Simulation summary

crystal; space group; method; static dielectric constant κ; experimental value
CuBS2; I-42d; HSE06; 8; -
AlN2Cl3; P63mc; r²SCAN+D4; 3; -
BeCN2; R3m; r²SCAN+rVV10; 6; -
LiGaSi2O6; Cc; r2SCAN; 4; -
Ba2AcNbO6; P21/c; r2SCAN; 36; -
HT-CuCN; -; r2SCAN; 5; -
AlPO4; C222; r2SCAN; 3; AlPO4 (phase not stated): static permittivity 3 (microwave dielectric ceramic)
NaZnP; P4/nmm; r²SCAN+rVV10; 15; -
PN2H; P212121; r2SCAN; 6; -
Cs3AgS2; R-3c; r²SCAN+rVV10; 6; -
MgAl2O(BO3)2; R-3c; HSE06; 5; -
NaAgPb2F6; R3; r²SCAN+rVV10; 14; -